Computed values

formula & symmetry & functional & result \\
\hline
RuW$_4$V$_5$ & P4/mmm & r2SCAN & bare intraband plasma frequency ħω_p 5.98 eV; minimum principal-axis bare plasma energy ħω_p,min 5.15 eV; lowest-energy plasmon 12.10 eV; localised surface plasmon Q factor (−ε$_1$/ε$_2$) for 633 nm light 0.07; solar absorptivity of the opaque material 35 %; luminous transmittance of a 10 nm thick film 17 % \\
ScY$_3$La$_4$S$_8$ & R$\bar{3}$m & r2SCAN & bare intraband plasma frequency ħω_p 5.17 eV; minimum principal-axis bare plasma energy ħω_p,min 5.11 eV; lowest-energy plasmon 12.18 eV; localised surface plasmon Q factor (−ε$_1$/ε$_2$) for 633 nm light 1.9; solar absorptivity of the opaque material 32 %; luminous transmittance of a 10 nm thick film 75 % \\
CuPdBa$_3$ & P2$_1$/m & r2SCAN & bare intraband plasma frequency ħω_p 2.02 eV; minimum principal-axis bare plasma energy ħω_p,min 1.74 eV; lowest-energy plasmon 7.88 eV; localised surface plasmon Q factor (−ε$_1$/ε$_2$) for 633 nm light 0.33; solar absorptivity of the opaque material 46 %; luminous transmittance of a 10 nm thick film 42 % \\
Hf$_4$CaS$_8$ & R$\bar{3}$m & r2SCAN & bare intraband plasma frequency ħω_p 3.13 eV; minimum principal-axis bare plasma energy ħω_p,min 1.34 eV; lowest-energy plasmon 1.51 eV; width Δ(ħω) of the transparency band above the plasmon 1.10 eV; solar absorptivity of the opaque material 66 %; luminous transmittance of a 10 nm thick film 89 % \\
Eu$_2$NaSe$_3$ & Immm & r2SCAN+rVV10 & bare intraband plasma frequency ħω_p 1.03 eV; minimum principal-axis bare plasma energy ħω_p,min 0.76 eV; lowest-energy plasmon 0.61 eV; width Δ(ħω) of the transparency band above the plasmon 0.00 eV; solar absorptivity of the opaque material 82 %; luminous transmittance of a 10 nm thick film 79 % \\
AlInLaCa & F$\bar{4}$3m & r2SCAN & bare intraband plasma frequency ħω_p 4.52 eV; lowest-energy plasmon 11.84 eV; localised surface plasmon Q factor (−ε$_1$/ε$_2$) for 633 nm light 0.07; solar absorptivity of the opaque material 39 %; luminous transmittance of a 10 nm thick film 16 %; average imaginary part of the interband relative permittivity (800–2500 nm) 19 \\
Zn$_2$AuPt$_5$ & Pbam & r2SCAN & bare intraband plasma frequency ħω_p 4.61 eV; minimum principal-axis bare plasma energy ħω_p,min 4.15 eV; localised surface plasmon Q factor (−ε$_1$/ε$_2$) for 633 nm light 0.09; solar absorptivity of the opaque material 33 %; luminous transmittance of a 10 nm thick film 15 %; width of the hyperbolic region 0.00 eV \\
Cu$_4$SrSi & Cmmm & r2SCAN & bare intraband plasma frequency ħω_p 5.86 eV; minimum principal-axis bare plasma energy ħω_p,min 4.66 eV; lowest-energy plasmon 12.66 eV; localised surface plasmon Q factor (−ε$_1$/ε$_2$) for 633 nm light 0.74; solar absorptivity of the opaque material 32 %; luminous transmittance of a 10 nm thick film 41 % \\
Pt$_6$RhHf & P4/mmm & r2SCAN & bare intraband plasma frequency ħω_p 4.61 eV; minimum principal-axis bare plasma energy ħω_p,min 4.35 eV; solar absorptivity of the opaque material 35 %; luminous transmittance of a 10 nm thick film 13 %; width of the hyperbolic region 0.00 eV; average imaginary part of the interband relative permittivity (800–2500 nm) 52 \\
CuPt$_2$Mo & P4/mmm & r2SCAN & bare intraband plasma frequency ħω_p 6.13 eV; minimum principal-axis bare plasma energy ħω_p,min 5.70 eV; localised surface plasmon Q factor (−ε$_1$/ε$_2$) for 633 nm light 0.00; solar absorptivity of the opaque material 33 %; luminous transmittance of a 10 nm thick film 14 %; width of the hyperbolic region 0.00 eV \\
AlGa$_3$Rh$_2$Sc$_2$ & Cm & r2SCAN & bare intraband plasma frequency ħω_p 4.72 eV; minimum principal-axis bare plasma energy ħω_p,min 4.41 eV; lowest-energy plasmon 15.58 eV; localised surface plasmon Q factor (−ε$_1$/ε$_2$) for 633 nm light 0.20; solar absorptivity of the opaque material 41 %; luminous transmittance of a 10 nm thick film 33 % \\
TlSr & Pm$\bar{3}$m & r2SCAN & bare intraband plasma frequency ħω_p 5.77 eV; lowest-energy plasmon 6.71 eV; localised surface plasmon Q factor (−ε$_1$/ε$_2$) for 633 nm light 1.6; solar absorptivity of the opaque material 29 %; luminous transmittance of a 10 nm thick film 50 %; average imaginary part of the interband relative permittivity (800–2500 nm) 23 \\
Pt$_3$PdY$_2$Si$_4$ & P$\bar{4}$m2 & r2SCAN & bare intraband plasma frequency ħω_p 4.85 eV; minimum principal-axis bare plasma energy ħω_p,min 3.74 eV; lowest-energy plasmon 18.24 eV; localised surface plasmon Q factor (−ε$_1$/ε$_2$) for 633 nm light 0.31; solar absorptivity of the opaque material 43 %; luminous transmittance of a 10 nm thick film 41 % \\
In$_4$Rh$_3$Ni & I4/mmm & r2SCAN & bare intraband plasma frequency ħω_p 5.05 eV; minimum principal-axis bare plasma energy ħω_p,min 4.16 eV; lowest-energy plasmon 12.11 eV; localised surface plasmon Q factor (−ε$_1$/ε$_2$) for 633 nm light 0.13; solar absorptivity of the opaque material 44 %; luminous transmittance of a 10 nm thick film 36 % \\
Zn$_3$MgBa$_2$Ge$_4$ & P$\bar{4}$m2 & r2SCAN & bare intraband plasma frequency ħω_p 4.54 eV; minimum principal-axis bare plasma energy ħω_p,min 1.44 eV; lowest-energy plasmon 12.22 eV; solar absorptivity of the opaque material 47 %; luminous transmittance of a 10 nm thick film 24 %; width of the hyperbolic region 0.33 eV \\
Ga$_2$Ag$_4$Cu & Cmmm & r2SCAN & bare intraband plasma frequency ħω_p 6.57 eV; minimum principal-axis bare plasma energy ħω_p,min 4.60 eV; lowest-energy plasmon 10.05 eV; localised surface plasmon Q factor (−ε$_1$/ε$_2$) for 633 nm light 0.68; solar absorptivity of the opaque material 27 %; luminous transmittance of a 10 nm thick film 23 % \\
InPd$_3$Ba & Imma & r2SCAN & bare intraband plasma frequency ħω_p 3.33 eV; minimum principal-axis bare plasma energy ħω_p,min 3.01 eV; lowest-energy plasmon 8.44 eV; solar absorptivity of the opaque material 46 %; luminous transmittance of a 10 nm thick film 25 %; width of the hyperbolic region 0.00 eV \\
PdIr$_2$Co & R$\bar{3}$m & r2SCAN & bare intraband plasma frequency ħω_p 6.09 eV; minimum principal-axis bare plasma energy ħω_p,min 3.75 eV; localised surface plasmon Q factor (−ε$_1$/ε$_2$) for 633 nm light 0.99; solar absorptivity of the opaque material 22 %; luminous transmittance of a 10 nm thick film 15 %; width of the hyperbolic region 0.00 eV \\
Ag$_2$Pd$_7$Sr$_3$ & R$\bar{3}$m & r2SCAN & bare intraband plasma frequency ħω_p 3.14 eV; minimum principal-axis bare plasma energy ħω_p,min 2.71 eV; localised surface plasmon Q factor (−ε$_1$/ε$_2$) for 633 nm light 0.17; solar absorptivity of the opaque material 43 %; luminous transmittance of a 10 nm thick film 26 %; width of the hyperbolic region 0.00 eV \\
HfZnIn2 & P4/mmm & r2SCAN & bare intraband plasma frequency ħω_p 5.59 eV; lowest-energy plasmon 12.90 eV; solar absorptivity of the opaque material 42 %; luminous transmittance of a 10 nm thick film 14 %; width of the hyperbolic region 0.00 eV; average imaginary part of the interband relative permittivity (800–2500 nm) 14 \\
Sb & Pm$\bar{3}$m & r2SCAN+rVV10 & bare intraband plasma frequency ħω_p 10.72 eV; lowest-energy plasmon 5.16 eV; localised surface plasmon Q factor (−ε$_1$/ε$_2$) for 633 nm light 4.3; solar absorptivity of the opaque material 8 %; luminous transmittance of a 10 nm thick film 18 %; average imaginary part of the interband relative permittivity (800–2500 nm) 40 \\
Al$_4$NiHf & Cmcm & r2SCAN & bare intraband plasma frequency ħω_p 3.37 eV; minimum principal-axis bare plasma energy ħω_p,min 3.25 eV; lowest-energy plasmon 16.94 eV; solar absorptivity of the opaque material 39 %; luminous transmittance of a 10 nm thick film 14 %; width of the hyperbolic region 0.00 eV \\
CoEuOSe & P6$_3$mc & r2SCAN & bare intraband plasma frequency ħω_p 0.52 eV; lowest-energy plasmon 13.56 eV; solar absorptivity of the opaque material 78 %; luminous transmittance of a 10 nm thick film 80 %; width of the hyperbolic region 0.00 eV; average imaginary part of the interband relative permittivity (800–2500 nm) 8.3 \\
kappa-phase Mo$_4$Zr$_9$O$_3$ & - & r2SCAN & bare intraband plasma frequency ħω_p 1.89 eV; minimum principal-axis bare plasma energy ħω_p,min 1.55 eV; lowest-energy plasmon 9.50 eV; solar absorptivity of the opaque material 41 %; luminous transmittance of a 10 nm thick film 18 %; width of the hyperbolic region 0.00 eV \\
GaBi & Fmmm & r2SCAN+rVV10 & bare intraband plasma frequency ħω_p 8.79 eV; minimum principal-axis bare plasma energy ħω_p,min 7.24 eV; lowest-energy plasmon 13.71 eV; localised surface plasmon Q factor (−ε$_1$/ε$_2$) for 633 nm light 1.1; solar absorptivity of the opaque material 17 %; luminous transmittance of a 10 nm thick film 12 % \\
GaPd$_6$Sr$_2$Ge & C2/m & r2SCAN & bare intraband plasma frequency ħω_p 3.47 eV; minimum principal-axis bare plasma energy ħω_p,min 3.17 eV; lowest-energy plasmon 9.63 eV; solar absorptivity of the opaque material 45 %; luminous transmittance of a 10 nm thick film 27 %; width of the hyperbolic region 0.00 eV \\
Pd$_9$Y$_2$Sb & P4/mmm & r2SCAN & bare intraband plasma frequency ħω_p 2.84 eV; minimum principal-axis bare plasma energy ħω_p,min 2.26 eV; solar absorptivity of the opaque material 45 %; luminous transmittance of a 10 nm thick film 20 %; width of the hyperbolic region 0.00 eV; average imaginary part of the interband relative permittivity (800–2500 nm) 36 \\
Sn$_2$In$_4$Ba & Cmmm & r2SCAN & bare intraband plasma frequency ħω_p 4.65 eV; minimum principal-axis bare plasma energy ħω_p,min 4.04 eV; lowest-energy plasmon 10.75 eV; localised surface plasmon Q factor (−ε$_1$/ε$_2$) for 633 nm light 0.55; solar absorptivity of the opaque material 29 %; luminous transmittance of a 10 nm thick film 17 % \\
Ir$_3$MgB$_2$ & P6/mmm & r2SCAN & bare intraband plasma frequency ħω_p 4.80 eV; lowest-energy plasmon 23.39 eV; solar absorptivity of the opaque material 51 %; luminous transmittance of a 10 nm thick film 27 %; width of the hyperbolic region 0.00 eV; average imaginary part of the interband relative permittivity (800–2500 nm) 14 \\
rock-salt EuS & Fm-3m & r2SCAN+rVV10 & bare intraband plasma frequency ħω_p 1.13 eV; lowest-energy plasmon 12.18 eV; solar absorptivity of the opaque material 76 %; luminous transmittance of a 10 nm thick film 78 %; average imaginary part of the interband relative permittivity (800–2500 nm) 9.4 \\
Ni$_4$La$_2$Sb$_3$As & P$\bar{4}$m2 & r2SCAN & bare intraband plasma frequency ħω_p 3.56 eV; minimum principal-axis bare plasma energy ħω_p,min 2.60 eV; lowest-energy plasmon 15.18 eV; solar absorptivity of the opaque material 47 %; luminous transmittance of a 10 nm thick film 29 %; width of the hyperbolic region 0.00 eV \\
SbTeSe4 & P2/m & r2SCAN+rVV10 & bare intraband plasma frequency ħω_p 2.63 eV; minimum principal-axis bare plasma energy ħω_p,min 2.45 eV; lowest-energy plasmon 7.62 eV; onset of interband transitions 0.41 eV; solar absorptivity of the opaque material 56 %; luminous transmittance of a 10 nm thick film 19 % \\